DFT results

Compound; Space group; System; Theory; Remark; Result
CdRbK3As2; R3m, no. 160; -; SevenNet-0 (machine-learned potential); -; "single-crystal elastic constant C44 5.74 GPa; isotropic Poisson ratio (VRH) 0.286; isotropic aggregate VP 2.765 km/s; transverse sound velocity vt of the polycrystalline aggregate 1.514 km/s; Debye temperature (elastic) 145.7 K"
C49 titanium disilicide; Cmcm, no. 63; ε_biax = +1% in the (100) plane; DFT-HSE06; without LO-TO splitting; ω_max(Γ) 466 cm⁻¹
Sn2CdPbSb4; I-4, no. 82; -; DFT-r2SCAN; -; electronic density of states near the Fermi level (within about 0.2 eV) 0.305 states/eV per atom
Pb7Se4Te3; R3m, no. 160; -; HISS; -; calculated min. direct gap 1.002 eV
tetragonal scheelite BiVO4; I41/a; +2% biaxial strain in the (001) plane, other dimensions held; evGW@r²SCAN; -; calculated min. direct gap 4.226 eV
Ir6Co2Fe; P-31m, no. 162; -; DFT-PBEsol; not the ground state; "mixing enthalpy with respect to P-3m1 FeIr2 and P-3m1 CoIr2 -7.850 meV per atom; isotropic Poisson ratio (VRH) 0.244; isotropic aggregate VP 5.605 km/s; transverse sound velocity vt of the polycrystalline aggregate 3.260 km/s; Debye temperature (elastic) 457.2 K"
Ga5Sb3Te3; Pmm2, no. 25; -; DFT-r2SCAN; -; effective mass of electrons 0.16 m₀
InLa2Si; Amm2, no. 38; -; DFT-r2SCAN; -; "crystallographic density Dx 5.910 g/cm^3; nearest-neighbor distance averaged over all atoms 3.009 angstrom; a 4.282 angstrom; b 4.706 angstrom; unit-cell edge length c 11.73 angstrom; mean distance d_avg of the 2 nearest atoms from the In site 2.762 angstrom"
Au2LaBaAs2; P-3m1, no. 164; -; DFT-PBEsol; -; "lowest ω_opt(Γ) (< 0 if imaginary) 60.32 cm⁻¹; phonon-limited basal-plane resistivity at 300 K 76.39 uOhm cm; phonon-limited resistivity along the c axis at 300 K 2424 uOhm cm; electron-phonon coupling constant λ 0.564; electronic MFP λe (T = 300 K) 2.869 nm"
AlYF6; Fm-3m, no. 225; -; mBEEF; -; calculated min. direct gap 7.919 eV
RuGe2; C2/m, no. 12; under an applied pressure of 5 GPa; r²SCAN+SOC; -; average volume per atom 15.1 Å^3/atom
Zn2MgO3; Imm2, no. 44; -; DFT-PBEsol; -; average volume per atom 11.8 Å^3/atom